Task: estimate the r2SCAN+SOC result for the In-Ga-Zn compound InGa₂Zn in R3̄m (fixed InGa₂Al cell).
Answer: DOS within ~0.2 eV of E_F 0.379 states/eV per atom and average Fermi velocity 13.45 10⁵ m/s

Q: What does MACE-MPA-0 (machine-learned potential) give for the Pd-Pt-Ag-Ga compound PdPtAgGa in I4/mmm (+1% isotropic strain within the (001) plane)?
A: The lowest zone-centre optic mode frequency (negative when imaginary) is 66.42 cm⁻¹.